Calculated properties

| Formula | Symmetry | System | Functional | Remark | Result |
|---|---|---|---|---|---|
| M'-type lutetium orthotantalate | - | biaxial ε∥ = -1.2%, (100) plane | HSE06+BSE | doubtful | binding energy of the lowest direct exciton 1.030 eV; energy of the lowest bright exciton 5.168 eV; refractive index at 589 nm with excitons 2.207 |
| AuHfIn | F4̄3m | - | PBEsol | - | volume 21.8 Å³ per atom |
| ordered Cd₀.₇₅Hg₀.₂₅Te | P4̄m2 | - | PBEsol | - | elastic constant C33 52.57 GPa; elastic constant C44 19.77 GPa; Poisson's ratio (Hill average) 0.348; longitudinal speed of sound in a polycrystal 3.090 km/s; transverse speed of sound in a polycrystal 1.490 km/s; elastic Debye temperature 153.4 K |
| Hf3N2 | R-3m | on the lattice of Ti3N2 | PBEsol | - | calculated band gap 0.00 eV |
| Ni₃W | Pm3̄n | - | EAM (force field) | - | bulk modulus 187 GPa |
| CaMgS₂ | P4/mmm | - | PBEsol | - | formation energy -1.79 eV per atom |
| AuKSe₂ | P4/mbm | biaxial ε∥ = -3%, (100) plane | HSE06 | - | calculated smallest direct gap 2.036 eV; energy relative to the unstrained cell 10.48 meV/atom; mean in-plane stress, positive in tension -2.010 GPa |
| AgCo₃NbNi | R3m | - | MS0 | - | calculated band gap 0.00 eV |